Au2SiTe3 (Imm2) / r²SCAN+rVV10 / Vzz(Si) 2.27 ×10²¹ V/m² / asymmetry parameter of the electric field gradient at Si 0.63
BaSrSn₃ (#63) / r2SCAN meta-GGA / interband ε2 averaged over 800–2500 nm 19
Gd₃Bi₅O₁₂ (#217), 155Gd nuclear gamma resonance (NGR) spectrum / r2SCAN meta-GGA / Gd isomer shift relative to the SmPd₃ source 0.53 mm/s / nuclear quadrupole coupling constant of gadolinium -8.00 mm/s / Vzz(Gd) -18.2 ×10²¹ V/m² / asymmetry parameter of the electric field gradient at Gd 0.00
Sc₃Pt₂Sn₃ (#189) / r2SCAN meta-GGA / C11 174 GPa / C12 83.2 GPa / C13 77.1 GPa / C33 121 GPa / C44 62.8 GPa
Ca₃AgAl₃Sn₂ (#189) / r2SCAN meta-GGA / reflectivity at 450 nm 56 % / reflectivity at 550 nm 58 % / reflectivity at 633 nm 61 % / reflectivity at 650 nm 60 %
TiRhCuAl (#216) / r2SCAN meta-GGA / closest Rh–Al contact distance 2.62 angstrom / closest Ti–Cu contact distance 2.62 angstrom / closest Ti–Rh contact distance 2.62 angstrom
Fe₃Co₂ (#123) / r2SCAN meta-GGA / imaginary dielectric function ε2 (interband only) at 0.5 eV 30 / imaginary dielectric function ε2 (interband only) at 0.75 eV 26 / imaginary dielectric function ε2 (interband only) at 1 eV 19 / imaginary dielectric function ε2 (interband only) at 1.25 eV 18 / imaginary dielectric function ε2 (interband only) at 1.5 eV 22 / imaginary dielectric function ε2 (interband only) at 2 eV 18
Ta2Nb3O12 (Pbcn) / r2SCAN meta-GGA / elastic shear modulus 28.6 GPa / Young's modulus E 75.4 GPa / Poisson's ratio (μ) 0.32 / calculated density 4.46 g/cm^3 / incompressibility K 66.4 GPa / Ranganathan–Ostoja-Starzewski anisotropy index 0.51